DFT results

## a-Ru$_{48}$Ta$_{12}$N$_{40}$, melt-and-quench method
LDA on PBEsol geometries results
remark: some light atoms bonded to each other; a learned potential made the glass
D(E$_F$): 0.61 states/(eV atom)

## tetragonal (P42/nmc) phase of HfO$_2$ doped with Y on 6.25% of cation sites, with 1.56% of the O sites vacant for charge compensation, lattice-matched to the polar phase's (111) plane under -2% biaxial strain, own minimum-energy orientation, cation disorder from a single Hf$_{30}$Y$_2$O$_{63}$ SQS
HSE06 on r2SCAN+rVV10 geometries results
remark: not checked against measurements; the tetragonal cell is distorted, and is tetragonal only on average
calculated band gap E$_g$ (counting any defect levels): 6.0 eV